Simulation summary

Cs2PbCl2Br2 (I4/mmm), (100) surface, 8.4 Å film
functional: r²SCAN
electron affinity: 2.4 eV

CuBi₃O₆ (P2/m), (110) surface plane, d_slab = 12.6 Å
functional: HSEsol
electron affinity: 4.6 eV